{"compound": "Cu2Lu2Sr2Se3S3", "space_group": "Cm", "method": "HSE03", "conduction-band effective mass [m₀]": 0.52}
{"compound": "CsLiS (cesium lithium sulfide)", "space_group": "R-3m", "method": "SCAN", "remark": "doubtful: it includes the strain energy of another functional's geometry", "formation energy [eV/atom]": -1.2}
{"compound": "K2PbSnCl6", "space_group": "R3", "method": "hybrid DFT (HSE06)", "calculated lowest direct bandgap [eV]": 3.697}
{"compound": "CoPt3Si8", "space_group": "Pm-3m", "method": "hybrid DFT (HSE06)", "near-Fermi-level density of states (DOS, window half-width ≈ 0.4 eV) [states/eV per atom]": 0.135, "polycrystalline shear modulus in the Voigt-Reuss-Hill approximation [GPa]": 39.72, "VRH-averaged elastic modulus E [GPa]": 111.0, "largest normal-mode wavenumber at the simulation cell's Brillouin-zone center [cm⁻¹]": 439.0, "energy of mixing ΔE_mix (reference states: CoSi2 and PtSi2, both in space group Fm-3m) [meV/atom]": -15.49, "Poisson's ratio from the Hill-averaged bulk and shear moduli": 0.397}
{"compound": "Au2InAsSe4", "space_group": "P1", "method": "hybrid DFT (HSE06)", "calculated E_gap [eV]": 1.2}
{"compound": "trigonal barium disilicide", "space_group": "P-3m1", "system": "[0001]–[1-100] shear strain: +1.8%", "method": "DFT-PBEsol", "near-Fermi-level density of states (DOS, window half-width ≈ 0.2 eV) [states/eV per atom]": 0.378, "average band velocity magnitude at E_F [10⁵ m/s]": 5.736, "direction-averaged ω_p [eV]": 4.110, "ρ × λ (directional average) [10⁻¹⁶ Ω m²]": 20.10, "E_strained − E_unstrained [meV/atom]": 1.301, "shear stress τ [GPa]": 0.957}
{"compound": "Y-Pt-Pd-Al compound Y2Pt3PdAl2", "space_group": "P3m1", "method": "hybrid DFT (HSE06)", "near-Fermi-level density of states (DOS, window half-width ≈ 0.2 eV) [states/eV per atom]": 0.413}
{"compound": "NbTiGe2As2", "space_group": "P4mm", "method": "rev-vdW-DF2", "near-Fermi-level density of states (DOS, window half-width ≈ 0.4 eV) [states/eV per atom]": 0.321}
{"compound": "AuLuOS", "space_group": "Cmme", "method": "DFT (r2SCAN)", "min. optical phonon freq. at Γ (imag. as negative) [cm⁻¹]": 18.84}
{"compound": "TiSiC2", "space_group": "P-4m2", "system": "+2% [001] uniaxial strain, lateral dimensions fixed", "method": "DFT-PBEsol", "min. optical phonon freq. at Γ (imag. as negative) [cm⁻¹]": 135.8}
{"compound": "CsK3H4 (cesium potassium hydride)", "space_group": "I4/mmm", "system": "(001)-plane biaxial strain: +2.4%", "method": "DFT (LDA)", "mean atomic volume [Å³ per atom]": 24}
{"compound": "TiInSi", "space_group": "Cmcm", "method": "DFT (LDA)", "near-Fermi-level density of states (DOS, window half-width ≈ 0.2 eV) [states/eV per atom]": 0.507}
{"compound": "AlIn3AsSb3", "space_group": "Pmm2", "method": "DFT (r2SCAN)", "calculated E_gap [eV]": 0.2}
{"compound": "Sc-Ni-Cu compound ScNiCu", "space_group": "Cmcm", "method": "N12", "formation energy [eV/atom]": -0.3}
{"compound": "AlNbO4", "space_group": "F-43m", "method": "r2SCAN+rVV10", "calculated lowest direct bandgap [eV]": 5.507}
{"compound": "Ta5MoN6 (tantalum molybdenum nitride)", "space_group": "P-6", "method": "DFT (r2SCAN)", "ρ_ph(300 K) in the ab plane [μΩ·cm]": 65.71, "c-axis resistivity due to electron-phonon scattering at 300 K [μΩ·cm]": 70.06, "electron-phonon coupling constant λ": 0.426, "electron mean free path at 300 K [nm]": 4.441}
{"compound": "MgCdZn2Te4 (magnesium cadmium zinc telluride)", "space_group": "R3m", "method": "DFT-PBEsol", "reciprocal of the direction-averaged inverse hole effective mass [m₀]": 0.228, "polycrystalline shear modulus in the Voigt-Reuss-Hill approximation [GPa]": 16.57, "VRH-averaged elastic modulus E [GPa]": 44.08, "second-order elastic constant C11 [GPa]": 68.61, "second-order elastic constant C12 [GPa]": 30.47}
{"compound": "Ti3S2Se4", "space_group": "P3m1", "system": "(0001)-plane biaxial strain: +0.5%", "method": "r2SCAN+D3(BJ)", "near-Fermi-level density of states (DOS, window half-width ≈ 0.2 eV) [states/eV per atom]": 0.192, "E_strained − E_unstrained [meV/atom]": 0.421, "mean biaxial stress (tension positive) [GPa]": 0.721}
{"compound": "chalcopyrite-type zinc tin phosphide", "system": "uniaxial [110] strain of +1.5%", "method": "HISS+SOC", "calculated lowest direct bandgap [eV]": 1.976, "measured": "unstrained ZnSnP2 (chalcopyrite, I-42d): band gap 1.6 eV (direct, approximate value)"}
{"compound": "BaPtSnGe2 (barium platinum tin germanide)", "space_group": "I4mm", "method": "DFT-PBEsol", "near-Fermi-level density of states (DOS, window half-width ≈ 0.2 eV) [states/eV per atom]": 0.370, "polycrystalline shear modulus in the Voigt-Reuss-Hill approximation [GPa]": 38.50, "VRH-averaged elastic modulus E [GPa]": 99.89, "second-order elastic constant C11 [GPa]": 134.2, "second-order elastic constant C12 [GPa]": 54.78, "second-order elastic constant C13 [GPa]": 58.15}
{"compound": "Lu-Zr compound LuZr4", "space_group": "I4/m", "method": "PET-OMat-S (machine-learned potential)", "remark": "without LO-TO splitting", "highest optical phonon frequency at Γ [cm⁻¹]": 144}
{"compound": "Al2In3P2As3", "space_group": "R3m", "system": "(0001) plane strained biaxially by +1%, remaining dimensions unchanged", "method": "DFT-PBEsol", "calculated lowest direct bandgap [eV]": 0.358}
{"compound": "Sr5MgS6", "space_group": "C2/m", "system": "+2.4% uniaxial strain along [010], other dimensions held", "method": "DFT (r2SCAN)", "remark": "without LO-TO splitting", "highest optical phonon frequency at Γ [cm⁻¹]": 259}
{"compound": "Ni-Sn compound NiSn", "space_group": "P63/mmc", "system": "using the PtSn cell parameters", "method": "hybrid DFT (HSE06)", "net magnetization [μB/atom]": 0.1}